First-principles data

Crystal & Symmetry & Case & Method & Remark & Result \\
\hline
gas-phase reaction HfCp2Cl2 + C6H5OH → Hf(OC6H5)CpCl2 + CpH & - & second reactant: a molecular model of a phenolic hydroxyl; surface modeled: an oxidised carbon mask, or a resist & ωB97M-V//ωB97X-D3(BJ) & not checked against measurements & Δ$_{r}$H(298 K) -3.1 kJ mol⁻¹; Gibbs free energy change for the reaction at 100 °C and 1 bar -7.6 kJ mol⁻¹; Gibbs free energy change for the reaction at 200 °C and 1 bar -7.6 kJ mol⁻¹; Gibbs free energy change for the reaction at 300 °C and 1 bar -7.3 kJ mol⁻¹; Gibbs free energy change for the reaction at 400 °C and 1 bar -6.8 kJ mol⁻¹ \\
gas-phase dissociation InH(OiPr) → InH + OiPr & - & - & r2SCAN-D4//ωB97X-D3(BJ) & not checked against measurements & bond strength (BDE, 0 K) 1.98 eV \\
gas-phase reaction SiH3(OEt) → SiH3(OH) + C2H4 & - & - & PBE0-D3(BJ) & - & transition-state imaginary wavenumber (magnitude) 1842 cm-1; C-H distance of the breaking bond at the TS 1.335 angstrom; O-C distance of the breaking bond at the TS 1.975 angstrom; d$_{TS}$(O-H), forming bond 1.330 angstrom \\
B1 Pd2 & Pnnm, no. 58 & - & LAK & not checked against measurements & specific Sharvin conductance, (111) plane 0.548 ×10¹⁵ S/m²; mean ballistic G/A, averaged over all planes 0.620 ×10¹⁵ S/m² \\
gaseous Mo(NtBu)2(OH)2 & - & name: bis(tert-butylimido)dihydroxomolybdenum & ωB97X-D3(BJ) & - & zero-point energy E$_{ZP}$ 7.678 eV \\
baddeleyite-type hafnium dioxide & - & molybdenum in an interstitial position, charge -1, spin 1/2, about C1 symmetry, nucleus: Hf with 7 O at 2.04 to 2.25 Å, 5.28 Å from the atom with the most spin & DD-PBE0 on HSE06 geometries & - & N↑ − N↓ in the atom's Voronoi cell 0.006 electrons \\
5-layer stack of BN in Ab Bc Ca Ab Bc stacking & - & site letters run upward through the stack, cations lowercase and anions uppercase & optB86b-vdW & not checked against measurements & interlayer distance between the facing atomic planes of layers 1 and 2 from the bottom 3.258 angstrom; interlayer distance between the facing atomic planes of layers 2 and 3 from the bottom 3.250 angstrom; interlayer distance between the facing atomic planes of layers 3 and 4 from the bottom 3.250 angstrom; interlayer distance between the facing atomic planes of layers 4 and 5 from the bottom 3.258 angstrom \\
gas-phase reaction Te(OEt)2 → Te(OH)(OEt) + C2H4 & - & - & PBE0-D3(BJ) & not checked against measurements & ΔH^‡(298 K), single step 237.5 kJ mol⁻¹; ΔS^‡ for one step at 298 K, 1 bar 19 J/(mol K) \\
IrAl & Pm-3m & free-standing 0.43 nm thick (111) film, 5 atomic layers, both faces Al-terminated & r²SCAN & not checked against measurements & energy per atom relative to the bulk crystal at 0 K (excess atoms referenced to Al metal) 0.668 eV per atom; excess energy per unit nominal surface area at 0 K with metallic aluminum as the reference for surplus atoms 1.72 J/m² \\
Ge (Fd-3m) with Al on 0.781% of the Ge sites (3.4×10²⁰ cm⁻³) & - & periodic array of neutral dopants, at the undoped r2SCAN lattice & r²SCAN & not checked against measurements & calculated strain-only band gap change ΔE$_{g}$ on doping -0.002 eV \\
gaseous SiCl2Br⁺ & - & singlet, cation of: bromodichlorosilyl radical & ωB97X-D3(BJ) & - & zero-point energy E$_{ZP}$ 0.150 eV \\
isolated Li⁰–Ba⁰ atom pair & - & lowest electronic state found, classical scattering, repulsive part of the potential, vs. center-of-mass energy & scalar-relativistic MP2 & not checked against measurements & momentum-transfer cross section at 100 eV 2.55 Å² \\
In-Ga-Zn oxide (amorphous, 2:2:1 metal atomic ratio) & - & O atom (bonded to 2 In and 1 Zn at 1.91 to 2.09 Å), undefected host, quenched structure no. 4 & r2SCAN with semicore states & such values missed their lab check; a learned potential made the glass & ¹⁷O quadrupolar coupling constant C_Q 5.87 MHz \\
bare copper (111) substrate & - & band of the bend of NH bonded to C and two Cu (mixed with the skeletal bend at CH bonded to two C; skeletal bend at C bonded to two C and N; the 4th highest in wavenumber of 4 such; one mode per cell) at the reacting site after the step aniline → NHPh* + H* (aniline dissociates at a bond to H), supercell cross-section 0.9 nm² & GGA-PBEsol & not checked against measurements; the product may have lower forms & infrared intensity per cell for polarization perpendicular to the surface 0.4 km/mol \\
Cl-terminated Si(100)-(2×1) (one Cl per dimer atom) & - & O atom (in C2H4O; bonded to C, and to Si of the surface) of reacted MeCHO (inserted into a surface Si-Si bond), coverage 0.85 × 10¹⁴ cm⁻² & HSE06 ΔSCF on r2SCAN+rVV10 geometries & other products may be lower & O 1s core-electron binding energy (CEBE) from the adsorbate-free substrate's vacuum level on a scale anchored to one measured line 537.18 eV \\
Ge–Si bond cleavage in Ge(SiH$_{3}$)(OH)$_{2}$-SiH$_{3}$ (a cluster model of SiGe) by F⁻ in aqueous solution & - & with 4 extra explicit water molecules and 1 M etchant, via an associative route & ωB97M-V/SMD//B3LYP-D4 & this method missed its lab check & electronic energy of the reactant complex relative to the isolated reactants -49.6 kJ mol⁻¹; ΔE$_{elec}$ of TS1 (Ge-F formation) vs. separated reactants -32.4 kJ mol⁻¹; E$_{el}$(INT1, adduct) − E$_{el}$(separated reactants) -41.8 kJ mol⁻¹; second-step (Ge–Si bond scission) transition-state electronic energy relative to the reactants at infinite separation 52.3 kJ mol⁻¹; ΔE$_{elec}$ of INT2 (bond broken, new group on the center) vs. separated reactants 51.8 kJ mol⁻¹; TS3 electronic energy relative to the sum of the isolated reactant energies (2-fold H transfer) 83.7 kJ mol⁻¹ \\
SiC (4H polytype, (11$\bar{2}$0) face, H-covered) & - & neutral Sn atom on Si's site, slab area 1.07 nm² per cell & r2SCAN+rVV10 & - & change in the cell's outward dipole (with Sn in the top atomic layer, from the slab with Sn in the fifth atomic layer) 0.05 e Å; change in the cell's outward dipole (with Sn in the second atomic layer, from the slab with Sn in the fifth atomic layer) 0.03 e Å; change in the cell's outward dipole (with Sn in the third atomic layer, from the slab with Sn in the fifth atomic layer) 0.00 e Å; change in the cell's outward dipole (with Sn in the fourth atomic layer, from the slab with Sn in the fifth atomic layer) 0.01 e Å \\
anatase TiO2 & I41/amd & Sb on Ti's site, in its lowest form at each charge & HSE06 & not checked against measurements & relaxation volume in charge state +1 with the Fermi level at the valence band maximum 5.6 Å³; defect relaxation volume in charge state +1 at E$_{F}$ = E$_{CBM}$ 5.4 Å³; dE_f/dε_∥ ((001) biaxial strain, tension positive, charge state +1, E$_{F}$ = E$_{VBM}$) -27 meV/%; strain derivative of the defect formation energy under uniaxial tension along [100], charge state +1, Fermi level at the VBM -11 meV/% \\
gas-phase reaction InH2Br → InHBr + H & - & - & ωB97M-V//PBE0-D3(BJ) & not checked against measurements & reaction enthalpy for bond cleavage at 298 K 291.4 kJ mol⁻¹; ΔG (298 K, 1 bar) 256 kJ mol⁻¹; ΔG (500 K, 1 bar) 231 kJ mol⁻¹; ΔG (700 K, 1 bar) 206 kJ mol⁻¹ \\
process e⁻ + PH$_{2}$(NH$_{2}$) → PH$_{2}$⁻ + NH$_{2}$ (DEA, gas phase) & - & - & r2SCAN-D4//ωB97X-D3(BJ) & not checked against measurements & 0 K thermochemical threshold energy 1.83 eV \\
alpha-quartz silicon dioxide & - & carbon-carbon pair (C$_{\mathrm{Si}}$–C$_{\mathrm{Si}}$), charge +1, spin 1/2, about C1 symmetry, nucleus: C with 3 O at 1.20 to 1.34 Å, part of the defect, 2.62 Å from the atom with the most spin & r2SCAN on HSE06 geometries & - & N↑ − N↓ in the atom's Voronoi cell -0.001 electrons \\
ordered Ge$_{0.25}$Si$_{0.75}$ & P$\bar{4}$m2, no. 115 & zinc in an interstitial position, atomically ordered alloy, each species in equilibrium with its pure elemental phase & HSE06 & a lower state may be missing; not checked against measurements & defect formation energy with E$_{F}$ halfway between the VBM and CBM 2.46 eV; defect charge state q (E$_{F}$ at midgap) 1 e; defect formation energy of the +2 charge state for E$_{F}$ at the valence band edge 1.77 eV; defect formation energy of the +1 charge state for E$_{F}$ at the valence band edge 2.00 eV; defect formation energy of the 0 charge state for E$_{F}$ at the valence band edge 2.51 eV \\
the gas-phase reaction W(NEtMe)6 + NH3 → W(NH2)(NEtMe)5 + HNEtMe & - & - & transition-state theory on r2SCAN-D4//PBE0-D3(BJ) & not checked against measurements; the barrier from the reactants' complex may be much higher & decadic logarithm of the rate per molecule (s⁻¹) at T = 200 °C with 100 Pa of the co-reactant -27.0; decadic logarithm of the rate per molecule (s⁻¹) at T = 300 °C with 100 Pa of the co-reactant -22.1; decadic logarithm of the rate per molecule (s⁻¹) at T = 400 °C with 100 Pa of the co-reactant -18.6 \\
amorphous Si$_{3}$N$_{4}$ surface with 4.3 NH$_{2}$ and 4.3 NH groups per nm² & - & O atom (in a molecule with no bond to the surface; bonded to H and C; donating an H bond to N) of intact adsorbed HCOOH, coverage 0.86 × 10¹⁴ cm⁻² & PBEsol ΔSCF on r2SCAN+rVV10 geometries & its lab check passed, but had no case like this; one small patch, and a learned potential made the glass; the surface is metastable, as it has a lower form & O 1s core-electron binding energy (CEBE) from the adsorbate-free substrate's vacuum level on a scale anchored to one measured line 537.05 eV \\